Computed values

1. reaction ScCl3(g) + SiH2Cl2(g) → Sc(SiHCl2)Cl2(g) + HCl(g): collision-limit rate theory on PBE0-D3(BJ)//ωB97X-D3(BJ) (remark: not checked against measurements; no saddle was found, and the real rate may be far lower; a second search found a slower path, over a saddle) log10 of an upper bound on the rate constant in cm³ molecule⁻¹ s⁻¹ (100 °C, high-pressure limit) -29.9, log10 of an upper bound on the rate constant in cm³ molecule⁻¹ s⁻¹ (200 °C, high-pressure limit) -25.7, log10 of an upper bound on the rate constant in cm³ molecule⁻¹ s⁻¹ (300 °C, high-pressure limit) -22.9, log10 of an upper bound on the rate constant in cm³ molecule⁻¹ s⁻¹ (400 °C, high-pressure limit) -20.9
2. interstitial O in non-crystalline In-Ga oxide of metal ratio In:Ga = 2:1, Fermi energy at the conduction band edge, ½O2 reference, site relaxing to an O–O peroxide dimer in the 0 charge state, with Ga at 1.90 Å and In at 2.28 Å on one end, Ga at 1.89 Å and In at 2.48 Å on the other: HSE06 (relaxed in HSE06) (remark: a learned potential made the glass; not checked against measurements, and a related check on crystals missed; one site in one model; a lower form of another sort isn't counted; the glass itself moved as HSE06 relaxed it) formation energy (charge -1) 0.60 eV
3. amorphous InGaZnO4, Zn atom (neighbours O at 2.07, 2.08, 2.11, 2.16 and 2.16 Å; nearest metal Zn at 2.71 Å; 3.2 Å from the defect) at interstitial H (charge +1; as a hydroxyl; nearest metals Zn at 2.4 Å, In at 2.7 Å, In at 2.9 Å, Zn at 2.9 Å and In at 2.9 Å): r²SCAN (remark: such values missed their lab check; a learned potential made the glass; includes a lasting rearrangement of the glass) quadrupole coupling C_Q of ⁶⁷Zn 8.6 MHz, field-gradient asymmetry η 0.30
4. reaction Ru(C6H6)(chd)(g) + 1/3 O3(g) → Ru(s) + 2 C6H6(g) + H2O(g), chd: 1,3-cyclohexadiene: CCSD(T) with measured sublimation enthalpies reaction enthalpy at 298 K -3.86 eV